## SiF3I(ads) → SiF3(ads) + I(ads) on Si-terminated C54-phase TiSi2(111)
harmonic transition-state theory on RPBE//rev-vdW-DF2 results
log₁₀(k_−1/s⁻¹), reverse step, per site with θ = 1 for each reacting adsorbate, T = 300 °C: 2.9
base-10 logarithm of the reactive sticking coefficient at 300 °C: -9.6

## a 2-atom In cluster on bare AlN(10-10), lowest heaped or upright form
r2SCAN+rVV10 results
minimum intra-cluster In-In bond length: 3.06 angstrom
distance to the nearest surface N atom: 2.29 angstrom
net Bader charge of the cluster: 0.14 e
Hirshfeld net spin population N↑ − N↓ of the cluster: 0.0 Bohr magnetons
adhesion energy relative to the free cluster frozen in its supported geometry (positive = bound): 2.12 eV

## Si on the Al sublattice at the metastable structure of the Σ5 (310)[001] symmetric tilt boundary in θ-CuAl2, areal solute density 1/0.91 nm⁻²
r2SCAN results
remark: not checked against measurements
solute-induced change in the work of separation per solute atom in the Rice-Wang model, solute staying where cleavage leaves it (negative = embrittling): 0.25 eV
change in work of separation per unit area (solute left in its as-cleaved position): 0.04 J m-2
E_seg^FS (substitutional in bulk CuAl2 → as-cleaved surface site, negative = bound): -0.18 eV

## clean W(110), Si2Cl6 adsorbed on a full inhibitor layer of (dimethylamino)trimethylsilane (bound by SiMe3(NMe2) → SiC5H14N* + ½ H2; 2.0 per nm²), less one molecule per cell,, 1.48 nm² surface unit cell
r2SCAN+rVV10 results
remark: not checked against measurements
ΔE_ads for the molecularly adsorbed state (negative = stable): -0.90 eV

## H2O on the clean W-terminated WC(0001) surface, molecularly adsorbed at 1.14 per nm²
rev-vdW-DF2 results
remark: the same calculation in r2SCAN+rVV10 missed its lab check
ΔE_ads (negative means binding): -0.75 eV

## NbAs [#109], free-standing (100) slab, 1.21 nm thick,, 7 monolayers, 300 K, transport along [010]
RPBE on rescaled r2SCAN geometries results
remark: not checked against measurements; functionals differ widely on its moments; very sensitive to the Fermi level
ballistic conductance per unit width for a Fermi level shift of -0.2 eV: 4.97 G₀/nm
ballistic conductance per unit width for a Fermi level shift of -0.1 eV: 5.28 G₀/nm
ballistic conductance per unit width for a Fermi level shift of +0.1 eV: 3.07 G₀/nm
ballistic conductance per unit width for a Fermi level shift of +0.2 eV: 3.41 G₀/nm

## CH3CHO adspecies on the Si-terminated (011) surface of IrSi (cell axes b < a < c)
rev-vdW-DF2 results
adsorption zero-point energy difference, adsorbed minus free state: 0.07 eV
net Bader charge of the adsorbate: -0.88 e
work function change upon adsorption at one adsorbate per 1.57 nm²: -0.01 eV
highest adsorbate normal-mode frequency (harmonic approximation): 3006 cm-1

## H interstitial defect in amorphous In2O3, simulation cell of 180 atoms, sample ID 1, Fermi level at the conduction band bottom, energies vs. ½H2
r2SCAN results
remark: a learned potential made the glass; not checked against measurements
minimum formation energy among the sites for charge +1: -1.82 eV
defect formation energy at the lowest-energy site (q = -1, only the hydride counted for q = -1): 1.48 eV

## amorphous-phase InGaZnO4, Zn atom (bonded to 4 O; 2.85 Å from the defect) at an O vacancy holding two H (charge +2; as one H on metal and a hydroxyl; the missing O was bonded to 3 In and 1 Zn; nearest metals In at 1.8 Å, Zn at 2.0 Å, In at 2.4 Å, In at 2.6 Å and Ga at 3.5 Å)
HSE06 on r2SCAN geometries results
remark: such values missed their lab check; a learned potential made the glass; includes a lasting rearrangement of the glass; the sign means little, as η is near 1
C_Q(⁶⁷Zn): -9.2 MHz

## body-centered cubic Hg, crystal structure from r2SCAN
HSE06 results
remark: the lattice has imaginary phonons at 295 K in one or more functionals
v_F (Fermi-surface average): 14.1 ×10⁵ m/s

## the gas-phase dissociative electron attachment e⁻ + Si(SiH3)F → SiF + SiH3⁻
r2SCAN-D4//ωB97X-D3(BJ) results
remark: not checked against measurements
E_th (thermochemical, 0 K): 0.97 eV

## cyclo[CH(CH3)CH2CH2CH2CH2] adsorbed on Ru(0001)
rev-vdW-DF2 results
remark: this method missed its lab check on binding energies
harmonic-oscillator adsorption free energy at 10 Pa, 200 °C: 0.43 eV
harmonic-oscillator adsorption free energy at 10 Pa, 300 °C: 0.68 eV
harmonic-oscillator adsorption free energy at 10 Pa, 400 °C: 0.94 eV

## the gas-phase dissociation GaMe2(hfac) → GaMe(hfac) + CH3, hfac: hexafluoroacetylacetonato
B2GP-PLYP-D3(BJ)//ωB97X-D3(BJ) results
remark: not checked against measurements
bond cleavage energy at 0 K: 3.00 eV

## methylated silica glass (SiCOH) with three Si atoms for every two methyl groups (simulation cell Si27C18O45H54), reaction Si-O + NH3 → Si-NH2 + H-O of one molecule with one Si-O bond, molecular precursor state at one scissile bond of 1.64 Å, chosen for a low-energy TS, Si to be attacked linked to 3 O and 1 C, leaving-group O linked to 2 Si at 130° to that bond
r2SCAN+rVV10 results
remark: the glass is a bond-switching model
Bader effective charge of the Si being attacked: 3.16 e
Bader charge q(O) of the leaving atom: -1.64 e
Bader charge on the N atom of the molecule: -1.23 e
Bader charge q(H) of the transferred atom: 0.41 e

## excess Mo atom dissolved in methylated organosilicate (SiCOH), one –CH3 per Si, q = +2, E_F = E_g/2 above the VBM, average of the lowest-energy sites of all cells
r2SCAN+rVV10 on r2SCAN geometries results
remark: not checked against measurements; the glass is a bond-switching model
dissolution energy relative to bulk Mo: 5.88 eV
solution energy relative to a free molybdenum atom: -0.11 eV

## gas-phase reaction AlH(CH3)Br → Al(CH3) + HBr
ωB97M-V//PBE0-D3(BJ) results
remark: this method missed its lab check
ΔH_r(T = 298 K): 266.9 kJ mol⁻¹

## SiH2Cl2(a) → SiHCl2(a) + H(a) on the Si-terminated (110) face of Mo5Si3
harmonic transition-state theory on optB88-vdW//rev-vdW-DF2 results
remark: the same calculation in rev-vdW-DF2 missed its lab check on barriers; the barrier may be too low, as DFT didn't follow the whole path; it probably has a faster way to split
base-10 logarithm of the forward reaction rate constant in s⁻¹ at 200 °C: 12.4
base-10 logarithm of the forward reaction rate constant in s⁻¹ at 300 °C: 12.4
base-10 logarithm of the forward reaction rate constant in s⁻¹ at 400 °C: 12.4
log₁₀(k_−1/s⁻¹), reverse step, per site with θ = 1 for each reacting adsorbate, T = 300 °C: 5.5
base-10 logarithm of the reactive sticking coefficient at 300 °C: 0.0

## amorphous multicomponent oxide with In, Ga and Zn cations in a mole ratio of 2:1:1, O atom (bonded to 3 In; 3.77 Å from the defect) at interstitial H (charge +1; as a hydroxyl; nearest metals In at 2.7 Å, In at 2.7 Å, In at 2.8 Å, In at 3.2 Å and Ga at 3.4 Å)
HSE06 on r2SCAN geometries results
remark: such values missed their lab check; a learned potential made the glass
¹⁷O quadrupole coupling constant (C_Q): 5.66 MHz

## luberoite (Pt5Se4), r2SCAN-optimized geometry with lattice parameters b < a < c
PBEsol + Boltzmann transport with a constant mean free path results
remark: the same calculation in r2SCAN missed its lab check
ordinary R_H at 295 K (low-field limit, directional average, negative if electron-like): 2.94 ×10⁻¹⁰ m³/C

## butanal adsorbed on hydroxylated anatase TiO2(001), with 4.7 terminal OH per nm², molecularly adsorbed at 0.78 per nm²
ωB97M-V//r2SCAN+rVV10 results
remark: not checked against measurements; the real surface's reconstruction is left out; at best metastable, as a reacted form is lower in r2SCAN+rVV10; a bond of the surface opens
ΔE_ads (negative means binding): -0.88 eV

## (111) intrinsic stacking fault in a random fcc Cu0.917Mg0.083 alloy, local composition same as the bulk alloy (unsegregated)
r2SCAN results
remark: this method missed its lab check
SFE: 29.2 mJ/m²

## clean GaN(0001)-2×2 with Ga adatoms, strained by −3.0% in its plane, neutral In atom on Ga's site, surface cell area 0.99 nm²
r2SCAN+rVV10 results
mean length of the In atom's bonds to the host (in an adatom's place): 2.63 Å
mean length of the In atom's bonds to the host (in the top atomic layer (a site that bears an adatom)): 2.31 Å
mean length of the In atom's bonds to the host (in the top atomic layer (a threefold site)): 2.15 Å
mean In–host bond length with In two atomic layers below the topmost layer: 2.10 angstrom
mean length of the In atom's bonds to the host (in the fifth atomic layer): 2.09 Å

## diamond cubic Si [#227], substitutional Au atom adjacent to an interstitial O atom, charge state +1, Cs symmetry
r2SCAN results
mean O–Si distance over 2 neighbors of the defect O atom in a 64-site cell with one k-point: 1.631 angstrom
total spin magnetic moment: 0 Bohr magnetons

## atomic H adsorbed on Si-terminated tetragonal MoSi2(112) precovered with 3.2 CH per nm², 1.24 nm² surface supercell
rev-vdW-DF2 results
net Bader charge of the adsorbate: -0.63 e
ΔΦ_ads: 0.02 eV
highest adsorbate normal-mode frequency (harmonic approximation): 1986 cm-1

## conversion of Co(CH3C(O)CHC(CH2)O) to Co plus CH3C(O)CHC(CH2)O (all adsorbed) on a CoSi2(111) slab terminated by Si atoms
RPBE//rev-vdW-DF2 results
remark: this method puts whole depositions too far uphill
ΔE_rxn (species adsorbed separately): -0.23 eV

## [Co(NH3)6]2+ (solvent: water), octahedral, S = 3/2
B3LYP-D4/C-PCM with 12 explicit outer waters results
remark: a structure keeps a stray imaginary mode
avg. d(Co–NH3): 2.203 angstrom
number of H-bonds donated by the solute to the outer waters: 6
number of H-bonds accepted from outer-shell waters: 0.00

## loss of H⁺ from the C3H8NO2S⁺ cation to give neutral C3H7NO2S in water, ligand, in any protonation state: L-cysteinate
PBE0-D3(BJ)/SMD//B3LYP-D4 with no outer waters and a literature proton hydration energy results
remark: the same calculation in ωB97M-V/SMD missed its lab check; the method's mean absolute error on like measurements is 3.8 log units
pKa value at 25 °C: 1.9

## gas-phase ion-pair dissociation e⁻ + WCl2(NH2) → WCl(NH2)⁺ + Cl⁻ + e⁻
ωB97M-V//ωB97X-D3(BJ) results
remark: not checked against measurements
E_th (thermochemical, 0 K): 8.34 eV

## HCOOH adsorbed on TiN(111) with O occupying all sites of the next N layer, molecularly adsorbed at 1.08 per nm²
vdW-DF2 results
remark: an idealized termination; at best metastable, as a reacted form is lower in r2SCAN+rVV10; a bond of the surface opens
shortest interfacial O-Ti bond, adsorbate O to substrate Ti: 2.06 angstrom

## pre-reaction complex of the gas-phase protolysis ScBr3 + HI → ScBr2I + HBr, singlet spin state
ωB97X-D3(BJ) results
H–Br distance (bond formed in the reaction): 4.17 angstrom
H-Br MBO (bond formed on reaction): 0.00

## oxygen vacancy near the a-HfO2/a-In2O3 interface, 4.2 Å deep in a-HfO2 from interface 2, bonded to 3 Hf, for E_F at the valence band edge of a-In2O3 and O2 molecules as the reservoir
HSE06 results
remark: one site in one model; a lower structure may be missing; not checked against measurements
formation energy of the defect with charge q = +2: -0.53 eV

## LuB2C2 [#127], crystal structure from r2SCAN
HSE06 + Boltzmann transport with a constant mean free path results
remark: not checked against measurements
three-axis-averaged transverse orbital Δρ/ρ(0) at Bℓ = 100 T nm (ℓ the mean free path): 0.71 %
three-axis-averaged transverse orbital Δρ/ρ(0) at Bℓ = 1000 T nm (ℓ the mean free path): 19 %
longitudinal orbital MR ratio [ρ(B) − ρ(0)]/ρ(0) at Bℓ = 100 T nm, three-axis mean: 0.25 %
longitudinal orbital MR ratio [ρ(B) − ρ(0)]/ρ(0) at Bℓ = 1000 T nm, three-axis mean: 8.5 %